Computed values

When P substituting for Si at the coincidence interface of tetragonal MoSi2(110) with TiN(001) (one solute atom per 1.06 nm², matched at 6:12 surface cells, rotated by 1.7°, TiN strained by 2.7% and -3.8%) is calculated with r2SCAN (remark: not checked against measurements; an idealized interface, with no sites tried inside the TiN), the free surface segregation energy, bulk MoSi2 substitutional site → MoSi2 fracture surface (negative when surface-bound) is -0.39 eV.
We ran r2SCAN on substitutional Cu on Si sites at the MoSi2(110)/TaN(0001) interface (tetragonal MoSi2, Ta-terminated WC-type TaN) (A = 0.71 nm² per solute, coincidence lattice of 4:9 surface meshes, azimuthal rotation 0.1°, TaN strained by 2.8% and 2.5%) (remark: not checked against measurements; an idealized interface, with no sites tried inside the TaN; the host has moments that may be an artifact; the conductor would break within itself first) and found that its free-surface segregation energy E_seg^FS (solute on the TaN fracture surface, referenced to a substitutional site in bulk MoSi2, negative if bound) is -0.41 eV.